[r2SCAN meta-GGA] cubic PuRh3C [Pm-3m]: 2p orbital population per C atom (occupied states) = 3.1, band center ε_2p − EF of occupied C states = -5.89 eV